Calculated properties

* (110)-oriented WMo$_6$ surface (space group C2/m), t$_{film}$ = 8.7 Å: r²SCAN density of states within about 0.2 eV of the Fermi energy 0.859 states/eV per atom
* η-AuSn$_4$ (space group Ccce): optB88-vdW density of states within about 0.2 eV of the Fermi energy 0.457 states/eV per atom
* (110)-oriented MnRh surface (space group Pm$\bar{3}$m), t$_{film}$ = 16.9 Å: GGA-PBEsol density of states within about 0.2 eV of the Fermi energy 0.938 states/eV per atom, spin polarisation of the electronic states near the Fermi level 53.75 %, maximum local spin moment 3.725 μB
* (10$\bar{1}$0)-oriented TaMo$_3$N$_4$ surface (space group P$\bar{3}$m1), t$_{film}$ = 7.4 Å: WC density of states within about 0.2 eV of the Fermi energy 0.556 states/eV per atom